Computed values

the formation of MoCl* and NH₃* from Mo(NH₃)Cl* on the Mo/N-terminated (001) facet of β-phase Mo₂N was studied in rev-vdW-DF2, where its Mo-N distance in the transition state (breaking bond) equals 2.59 Å, its magnitude of the transition state's imaginary frequency (rigid slab) equals 187 cm-1, its net Bader charge on the adsorbate in the transition state equals -0.23 e and its zero-point correction to the forward barrier equals -0.06 eV.